- (101)-oriented alpha-cristobalite SiO2 with 4.9 Q3 Si-OH surface sites per nm², band of the antisymmetric deformation of CH3 bonded to O (4 modes per cell) at the reacting site after the step O-H* + SiPh(OMe)3 → O-SiPh(OMe)2* + MeOH, 1.6 nm² cell: r2SCAN+rVV10 (remark: such values missed their lab check in r2SCAN+rVV10; the product may have lower forms) harmonic wavenumber of the band's lowest mode 1480 cm-1, harmonic wavenumber of the band's highest mode 1490 cm-1
- 2×1-reconstructed (100) face of silicon with each row consisting of identically oriented NH2–Si–Si–H dimers, band of the bend of SiH bonded to three Si (8 modes per cell), 1.2 nm² cell: r2SCAN+rVV10 harmonic wavenumber of the band's lowest mode 602 cm-1, harmonic wavenumber of the band's highest mode 627 cm-1